At the r2SCAN level, monoclinic MgO4Ru (P2/c, #13) shows a mean Bader charge on magnesium atoms of 1.77 e, a mean Bader charge on ruthenium atoms of 2.27 e and a mean Bader charge on oxygen atoms of -1.01 e.